Computed values

## SiF3CH3* dissociation into CH3* and SiF3* on Ru(0001)
RPBE//rev-vdW-DF2 results
remark: the reactant is unbound in this method, so this means little
transition-state energy relative to the adsorbed reactant: 1.37 eV